Calculated properties

At the DFT-PBE level, rutile SnO₂ (ε_biax = -1.2% in the (110) plane) shows an elastic strain energy of 5.849 meV per atom and a mean in-plane normal stress in the tension-positive convention of -5.996 GPa.
At the PET-OMat-S (machine-learned potential) level, W₇Mo [P4̄m2, no. 115] (uniaxial strain ε = -3% along [110]) shows an elastic strain energy of 13.53 meV per atom and a uniaxial stress (tension positive) of -8.847 GPa.
At the MACE-MPA-0 (machine-learned potential) level, Al2InGa3As6 [P31m] (-0.8% biaxial strain in the (0001) plane) shows an elastic strain energy of 1.409 meV per atom and a mean in-plane normal stress in the tension-positive convention of -1.164 GPa.
According to DFT (LDA), GeSiO4 [Cmmm] (+3% shear strain between [001] and [010]) has an elastic strain energy of 3.971 meV per atom and a shear stress τ of 5.056 GPa.
At the PET-OMat-S (machine-learned potential) level, Mg₃Zn₂S₅ [Immm, no. 71] (ε = -3% along [010], all other strain components zero) shows an elastic strain energy of 7.255 meV per atom and a uniaxial stress (tension positive) of -4.780 GPa.
According to DFT-PBE, Ba₃GeO₅ [I4/mcm, no. 140] (ε_biax = +0.5% in the (001) plane) has an elastic strain energy of 0.193 meV per atom and a mean in-plane normal stress in the tension-positive convention of 0.424 GPa.
At the SevenNet-l3i5 (machine-learned potential) level, Li₂TaNbO₆ [R3̄, no. 148] (ε_biax = +0.8% in the (0001) plane) shows an elastic strain energy of 0.983 meV per atom and a mean in-plane normal stress in the tension-positive convention of 1.772 GPa.
At the Tersoff (force field) level, GeSi₃ [R3m, no. 160] (ε_biax = +1.5% in the (0001) plane) shows an elastic strain energy of 5.878 meV per atom and a mean in-plane normal stress in the tension-positive convention of 2.982 GPa.
According to DFT (LDA), cubic perovskite CsPbF₃ (+2% (001) biaxial strain, out-of-plane dimension fixed) has an elastic strain energy of 5.915 meV per atom and a mean in-plane normal stress in the tension-positive convention of 2.579 GPa.
According to DFT-r2SCAN, Ge₃Si₃N₈ [P6̄, no. 174] (ε_biax = +2% in the (0001) plane) has an elastic strain energy of 13.97 meV per atom and a mean in-plane normal stress in the tension-positive convention of 9.667 GPa.
According to MACE-MPA-0 (machine-learned potential), a sheet of AuAlSe2 (+3% biaxial strain in its plane) (remark: doubtful: it relaxed to a cell whose proportions differ from the given one's by over 8%) has an elastic strain energy of 11.03 meV per atom and an average in-plane stress (tensile positive) of 1.222 N/m.
According to DFT-PBEsol, NaLi₂CuO₂ [I4mm, no. 107] (ε_biax = -1.5% in the (001) plane) has an elastic strain energy of 1.772 meV per atom and a mean in-plane normal stress in the tension-positive convention of -1.388 GPa.
At the GFN1-xTB (tight binding) level, TiO₂ [P6₂22, no. 180] (ε_biax = -2% in the (101̄0) plane) shows an elastic strain energy of 3.481 meV per atom and a mean in-plane normal stress in the tension-positive convention of -1.632 GPa.
At the DFT-r2SCAN level, MoWO₆ [P4mm, no. 99] (ε_biax = +2.25% in the (001) plane) (remark: doubtful) shows an elastic strain energy of 18.98 meV per atom.
At the PET-OMat-S (machine-learned potential) level, CaPt5 [P6/mmm] (+2% biaxial strain in the (11-20) plane) shows an elastic strain energy of 12.34 meV per atom and a mean in-plane normal stress in the tension-positive convention of 5.309 GPa.
According to DFT (LDA), Cd₂ZnSTe₂ [Imm2, no. 44] (+2% (001) biaxial strain, out-of-plane dimension fixed) has an elastic strain energy of 7.340 meV per atom and a mean in-plane normal stress in the tension-positive convention of 2.207 GPa.
At the PET-MAD-S 1.6 (machine-learned potential) level, CdZnTe₂ [Pmm2, no. 25] (+1.5% (001) biaxial strain, out-of-plane dimension fixed) shows an elastic strain energy of 3.914 meV per atom and a mean in-plane normal stress in the tension-positive convention of 1.272 GPa.
At the GFN1-xTB (tight binding) level, ZrTi3Se8 [P-4m2] (+2% biaxial strain in the (100) plane, other dimensions held) shows an elastic strain energy of 5.230 meV per atom and a mean in-plane normal stress in the tension-positive convention of 1.844 GPa.
According to DFT-PBE, cubic double perovskite Ba₂YTaO₆ (uniaxial strain ε = +1% along [110]) has an elastic strain energy of 0.798 meV per atom and a uniaxial stress (tension positive) of 1.828 GPa.
At the PET-OMat-S (machine-learned potential) level, Ba₆In₅N [R3̄c, no. 167] (ε_biax = -1.2% in the (112̄0) plane) shows an elastic strain energy of 1.476 meV per atom and a mean in-plane normal stress in the tension-positive convention of -0.550 GPa.
According to PBE+D3, 1T-SnSe2 [P-3m1] (-2% uniaxial strain along [1-100]) has an elastic strain energy of 3.101 meV per atom and a uniaxial stress (tension positive) of -1.819 GPa.
According to PET-OMAD-S (machine-learned potential), ScNi₆AsP₃ [P6̄m2, no. 187] (ε = +2.4% along [0001], all other strain components zero) has an elastic strain energy of 5.569 meV per atom and a uniaxial stress (tension positive) of 5.978 GPa.
According to PET-OMAD-S (machine-learned potential), TiCrC₂ [R3̄m, no. 166] (ε_biax = -0.75% in the (112̄0) plane) has an elastic strain energy of 1.697 meV per atom and a mean in-plane normal stress in the tension-positive convention of -4.106 GPa.
According to MACE-MPA-0 (machine-learned potential), Ta₃AlC₂ [P6₃/mmc, no. 194] (uniaxial strain ε = -1.5% along [0001]) has an elastic strain energy of 2.954 meV per atom and a uniaxial stress (tension positive) of -4.851 GPa.